Calculated properties

an isolated pair of neutral W and Os atoms, lowest electronic state found, spin-unrestricted
functional: scalar-relativistic r²SCAN
N↑ − N↓ at 1.3 Å separation: 2
N↑ − N↓ at 1.4 Å separation: 2
N↑ − N↓ at 1.5 Å separation: 2
N↑ − N↓ at 1.6 Å separation: 2
N↑ − N↓ at 1.8 Å separation: 2

GaN in F-43m, Zn on Ga's site at the intrinsic stacking fault on (111), charge -1
functional: r²SCAN
remark: not checked against measurements
dopant segregation energy at the site closest to the fault plane, taken from the side of the polar fault with the lower dopant energy, negative values meaning segregation is favored: 0.106 eV
dopant segregation energy at the most favorable site near the fault, taken from the side of the polar fault with the lower dopant energy, negative values meaning segregation is favored: -0.004 eV

the reaction CH3C(CH3)O* → CH3CCH3* + O* on W(110)
functional: rev-vdW-DF2
remark: this method missed its lab check
activation energy from the adsorbed reactant: 0.21 eV
transition-state energy referenced to the vapor-phase reactant: -1.75 eV

α-Al2O3 in R-3c, interstitial O, net spin 1 μB at charge -1 and 0 μB at charge -2
functional: HISS
remark: one charge is never the lowest (negative U); such values missed their lab check
structural relaxation energy of the q = -1 state from the atomic positions of the q = -2 state: 3.00 eV
Huang–Rhys S of the final charge state -1 after a vertical transition at the geometry of charge state -2: 61
effective vibrational energy ħΩ of the charge -1 state along the -1/-2 configuration coordinate: 46 meV
structural relaxation energy of the q = -2 state from the atomic positions of the q = -1 state: 3.21 eV
Huang–Rhys S of the final charge state -2 after a vertical transition at the geometry of charge state -1: 59
effective vibrational energy ħΩ of the charge -2 state along the -1/-2 configuration coordinate: 51 meV

a shorted capacitor of polar (Pca21) Hf0.5Zr0.5O2 (111) between Ru(0001) electrodes, 6 cation planes thick, ordered alloy, hcp Ru strained to fit the film, abrupt single-domain model, polarization counted from cubic fluorite, with 1/2 F added for each outermost cation at its top interface
functional: RPBE on r²SCAN+rVV10 geometries
remark: not checked against measurements
ΔΦBn (mean of top and bottom interfaces, up minus down polarization): 0.09 eV
excess energy of the P↑ state over the P↓ state: -0.03 J/m^2

polar dissociation of an isolated VO₂Br molecule to VO₂⁺ and Br⁻ by electron impact
functional: CCSD(T)//ωB97X-D3(BJ)
remark: not checked against measurements; some of this molecule's thresholds have a large triples correction
0 K thermochemical limit for the reaction: 8.92 eV

amorphous-phase In₂O₃, O atom (bonded to 4 In; 3.77 Å from the defect) at interstitial H (charge +1; as a hydroxyl; nearest metals In at 2.9 Å, In at 2.9 Å, In at 2.9 Å, In at 3.1 Å and In at 3.1 Å)
functional: r²SCAN
remark: not checked against measurements; a learned potential made the glass; without the cell's charged background, about 0.2 eV higher per unit of positive charge; with the core hole its sign may differ
O 1s binding energy shift in the initial-state approximation, relative to the O mean in the pristine film: 0.39 eV
initial-state ΔBE(O 1s) vs. the same atom without the defect: -0.04 eV

a-InGaZnO₄ (cooling rate 270 K/ps), O atom (bonded to 2 In and 1 Ga at 1.84 to 2.17 Å), defect-free, quenched sample 6
functional: r²SCAN
remark: such values missed their lab check; a learned potential made the glass
¹⁷O quadrupole coupling C_Q (eQV_zz/h): 4.82 MHz
asymmetry ηQ of the quadrupole coupling tensor: 0.19

half-Heusler CaAuBi, r2SCAN structure
functional: r²SCAN with spin–orbit coupling
remark: without dispersion, so weakly bound layers or chains may lie too far apart
⟨vF⟩: 6.28 ×10⁵ m/s

initially adsorbate-free β-Ga₂O₃(010) surface in a rearranged configuration, at an adsorbed HF loading of 15.3/nm², removal of one surface atom as GaF3(g), 1.37 nm² cell
functional: r²SCAN+rVV10
remark: not checked against measurements; a rebuilt layer, which a real surface needn't reach; an upper bound
energy cost of removal at the easiest site found, with any ligands abstracted from the surface: 3.01 eV

neutral Be atom interacting with a neutral I atom in vacuum, lowest electronic state found
functional: scalar-relativistic r²SCAN
remark: the basis may hold a barely bound electron too tightly
highest occupied molecular orbital energy at a separation of 0.3 Å: -1.00 eV

the reaction SiFI2* → SiI2* + F* on Ru/Si-terminated CsCl-type RuSi(110)
functional: optB88-vdW//rev-vdW-DF2
remark: the same calculation in rev-vdW-DF2 missed its lab check
activation energy from the adsorbed reactant: 1.23 eV

β-Si3N4(0001) with 6.0 NH2 and 6.0 NH per nm², band of the rock of NH2 bonded to Mo (one mode per cell) at the reacting site after the step N-MoCl4* + NH3 → N-MoCl3(NH2)* + HCl (earlier: MoCl5 binds at N-H and loses Cl as HCl; one surface proton had also moved), 1.5 nm² cell
functional: rev-vdW-DF2
remark: such values missed their lab check in r2SCAN+rVV10; the product may have lower forms
harmonic wavenumber: 741 cm-1

amorphous SiO₂ with 4.1 OH per 100 Å² of surface, trimethylaluminium adsorbed on a full inhibitor layer of acetic acid (bound by AcOH + OH* → C2H3O2* + H2O; 3.4 per nm²), less one molecule per cell,, 1.45 nm² cell
functional: transition-state theory on r²SCAN+rVV10
remark: not checked against measurements; one patch of a glass that a learned potential made; the slab has a lower form; with estimated vibrations
kB T² d ln k_des/dT for molecular desorption at 250 °C: 1.10 eV
log10 of the desorption prefactor of the molecularly adsorbed species in s⁻¹ at 250 °C: 18.5
lg(k_des/s⁻¹), molecular desorption, T = 150 °C: 5.4
lg(k_des/s⁻¹), molecular desorption, T = 250 °C: 7.9
lg(k_des/s⁻¹), molecular desorption, T = 350 °C: 9.6

a-In–Ga–Zn–O with cation ratio In:Ga:Zn = 3:1:1, In atom (bonded to 6 O at 2.15 to 2.28 Å), defect-free, quenched sample 2
functional: LAK on r²SCAN geometries
remark: such values missed their lab check, which had only other elements; a learned potential made the glass
quadrupole coupling constant C_Q of ¹¹⁵In: -102 MHz

C interstitial at the asymmetric 22° (10 9̄ 1̄ 7)/(5 1̄1 6 7) grain boundary in hcp Ru, site ranked 42 of 101 from the most stable by a learned potential, 0.84 solute atoms per nm²
functional: LAK + Landauer transport
remark: the same calculation in r2SCAN missed its lab check on pure metals' clean boundaries; the solute changed the boundary's structure; may not be converged
ΔRA relative to the clean boundary: 0.036 fΩ m²
areal resistance: 0.700 fΩ m²
electron reflection coefficient R (mean), (10 9̄ 1̄ 7) side incidence: 52.1 %
electron reflection coefficient R (mean), (5 1̄1 6 7) side incidence: 53.3 %
area-normalized Landauer conductance: 0.7532 ×10¹⁵ S/m²